Simulation summary

crystal & symmetry & case & method & vacuum work function [eV] \\
\hline
Tb2FeGa8 & P4/mmm & (100) surface, ending in Tb2FeGa3 over 5 Ga & r2SCAN meta-GGA & 3.5 \\
tetragonal La$_{2}$Ag$_{3}$InGa$_{4}$ & P$\bar{4}$m2, no. 115 & (001)-oriented surface, Ag termination above 2 Ga & r2SCAN meta-GGA & 4.2 \\
tetragonal NbIr & P4/mmm, no. 123 & (100)-oriented surface, Nb termination above Ir & r2SCAN meta-GGA & 3.7 \\
tetragonal IrCuZn$_{2}$ & P4/mmm, no. 123 & (100)-oriented surface, CuZn termination above IrZn & r2SCAN meta-GGA & 4.3 \\
tetragonal Sc$_{4}$PdAg$_{3}$ & P4/mmm, no. 123 & (100)-oriented surface, a half-occupied layer of Sc termination above PdAg$_{3}$ & r2SCAN meta-GGA & 3.2 \\
cubic Laves phase LaMg$_{2}$ & - & (100)-oriented surface, 2 Mg termination above La & r2SCAN meta-GGA & 3.5 \\
tetragonal Ba$_{2}$MgIn$_{7}$ & P$\bar{4}$m2, no. 115 & (100)-oriented surface, BaIn$_{4}$ termination above BaMgIn$_{3}$ & r2SCAN meta-GGA & 3.7 \\
cubic silicon diarsenide & - & (110)-oriented surface, As termination above Si$_{2}$As$_{2}$ & r2SCAN meta-GGA & 4.3 \\
tetragonal CeIr$_{2}$Si & I4$_{1}$/amd, no. 141 & (103)-oriented surface, Ce termination above Ir, Ce and Si & r2SCAN meta-GGA & 3.2 \\
tetragonal Sr$_{2}$Pt$_{4}$Al$_{3}$Sn & P$\bar{4}$m2, no. 115 & (112)-oriented surface, Al termination above Pt & r2SCAN meta-GGA & 3.7 \\
hexagonal Zr$_{6}$NiAs$_{2}$ & P$\bar{6}$2m, no. 189 & (11$\bar{2}$0)-oriented surface, Zr termination above 2 Zr & r2SCAN meta-GGA & 3.8 \\
orthorhombic Mn$_{2}$CoIn & Imm2, no. 44 & (011)-oriented surface, a half-occupied layer of Mn termination above In & r2SCAN meta-GGA & 3.9 \\